{"compound": "As2 Ga6 P3 Sb1", "space_group": "Cm, No. 8", "method": "PBEsol", "VRH shear modulus G [GPa]": 43.97, "polycrystalline Young's modulus (Hill) [GPa]": 109.6, "frequency of the highest optical mode at Γ in the computed cell [1/cm]": 361.9, "mixing energy relative to Ga2PAs and Ga2PSb in the Cm structure [meV/atom]": 12.59, "Poisson's ratio (Voigt–Reuss–Hill average)": 0.246, "empirically predicted hardness H_V [GPa]": 6.639}
{"compound": "F6 Sr1 Te1", "space_group": "Fm-3m, No. 225", "method": "SevenNet-0 (machine-learned potential)", "VRH shear modulus G [GPa]": 14.06, "polycrystalline Young's modulus (Hill) [GPa]": 37.77, "C11 [GPa]": 106.3, "C12 [GPa]": 6.94, "C44 [GPa]": 3.78, "Poisson's ratio (Voigt–Reuss–Hill average)": 0.343}
{"compound": "Bi1 Ca4 I1 S2", "space_group": "I4/mmm, No. 139", "method": "PET-OMat-S (machine-learned potential)", "VRH shear modulus G [GPa]": 25.13, "polycrystalline Young's modulus (Hill) [GPa]": 62.12, "C11 [GPa]": 91.10, "C12 [GPa]": 17.61, "C13 [GPa]": 14.85, "C33 [GPa]": 77.13}
{"compound": "Ge2 Pb1 Si8 Sn1", "space_group": "P1, No. 1", "method": "PET-OMat-S (machine-learned potential)", "VRH shear modulus G [GPa]": 42.73, "polycrystalline Young's modulus (Hill) [GPa]": 105.8, "frequency of the highest optical mode at Γ in the computed cell [1/cm]": 484.8, "mixing energy relative to SnGeSi4 and PbGeSi4 in the Cm structure [meV/atom]": 0.920, "Poisson's ratio (Voigt–Reuss–Hill average)": 0.238, "longitudinal sound speed in the polycrystalline material [km/s]": 5.499}